[r²SCAN] Ag7Zn3 (C2/m): mean first-shell distance at the Zn site = 2.808 Å